Simulation summary

PBEsol run on BaY3InSi2 (space group Pmmn) finished: V/N = 27.3 Å³/atom
r²SCAN+U run on K2Fe8O13 (space group R-3m) finished: V/N = 12.7 Å³/atom